{"compound": "amorphous form of InGaZnO4", "system": "O atom (neighbours Ga at 1.85 Å (which has 4 O), Zn at 2.05 Å (5 O), In at 2.17 Å (5 O), In at 2.42 Å (5 O)), defect-free, quenched sample 6", "method": "r²SCAN ΔSCF", "remark": "not checked against measurements; a learned potential made the glass", "core-level O 1s binding-energy shift (relative to its element's mean in the defect-free film) [eV]": 0.15}